| Formula | Symmetry | Functional | Incompressibility [GPa] |
|---|---|---|---|
| V<sub>3</sub>PdCu intermetallic | I4mm | PET-OMat-S (machine-learned potential) | 176 |